Simulation summary

## HfZrO4 [Pc, No. 7], Hf-site Ga complexed with Hf-site Ta, polar orthorhombic phase, alternating Hf/Zr (001) layers, charge state 0
r²SCAN results
remark: such values missed their lab check
O 1s BE(defective) − BE(pristine), initial state only, 2-atom mean for the higher-valued of 2 kinds of site at 2.9 Å from the defect centre: 0.29 eV
ΔEB(O 1s) relative to the perfect crystal (initial state, mean of 2 atoms 3.3 Å from the defect centre): -0.01 eV
ΔEB(O 1s) w.r.t. perfect bulk (initial-state approx., 1 atom, 3.4 Å from defect center): 0.04 eV
ΔEB(O 1s) w.r.t. perfect bulk (initial-state approx., 1 atom, 3.7 Å from defect center): 0.53 eV
ΔEB(O 1s) w.r.t. perfect bulk (initial-state approx., 1 atom, 3.8 Å from defect center): -0.12 eV
ΔEB(O 1s) w.r.t. perfect bulk (initial-state approx., 1 atom, 4.9 Å from defect center): 0.03 eV

## hexagonal La2O3 [P-3m1], Al on La's site next to a vacancy of O, charge +2, on the O site with 6 La at 2.73 Å and the O site with 4 La at 2.37 to 2.45 Å
r²SCAN results
remark: such values missed their lab check
ΔEB(O 1s) w.r.t. perfect bulk (initial-state approx., 1 atom, 4.8 Å from defect center): 0.43 eV
ΔEB(O 1s) w.r.t. perfect bulk (initial-state approx., 1 atom, 5.0 Å from defect center): 0.26 eV
ΔEB(O 1s) w.r.t. perfect bulk (initial-state approx., 1 atom, 5.2 Å from defect center): 0.40 eV